First-principles data

Task: estimate the r2SCAN meta-GGA result for Sn₄La₃ [Cmcm, No. 63] (structure optimized with r2SCAN, axes chosen so that c > b > a).
Answer: mean Fermi velocity vF 4.20 ×10⁵ m/s

Task: estimate the r2SCAN + SOC result for L12 Sn₃La (after r2SCAN structural relaxation).
Answer: mean Fermi velocity vF 9.46 ×10⁵ m/s

Task: estimate the r2SCAN + SOC result for Nb₂CAs MAX phase (after r2SCAN structural relaxation).
Answer: mean Fermi velocity vF 6.70 ×10⁵ m/s

Task: estimate the DFT (PBEsol) result for D022 Pd₃Nb (after r2SCAN structural relaxation).
Answer: mean Fermi velocity vF 5.29 ×10⁵ m/s

Task: estimate the LAK result for C15 W₂Hf [Fd-3m, No. 227] (after r2SCAN structural relaxation).
Answer: mean Fermi velocity vF 7.22 ×10⁵ m/s

Task: estimate the HSE06 hybrid DFT result for A15 GaNb₃ (after r2SCAN structural relaxation) (remark: the lattice has imaginary phonons at 295 K in one or more functionals).
Answer: mean Fermi velocity vF 3.92 ×10⁵ m/s

Task: estimate the LAK result for filled skutterudite Os₄LaP₁₂ (after r2SCAN structural relaxation).
Answer: mean Fermi velocity vF 2.63 ×10⁵ m/s

Q: What does LAK give for AlNiHf [P-62m, No. 189] (after r2SCAN structural relaxation)?
A: The mean Fermi velocity vF is 4.66 ×10⁵ m/s.